DFT results

- KIrF6 (potassium hexafluoroiridate(V)) (R-3m): PBEsol single-crystal elastic constant C44 5.19 GPa, largest local magnetic moment (spin contribution) 0.987 μB, Poisson's ratio from the Hill-averaged bulk and shear moduli 0.339, aggregate compressional wave velocity VP 2.323 km s⁻¹, S-wave velocity of the polycrystalline material 1.146 km s⁻¹, elastic Debye temperature θD 154.0 K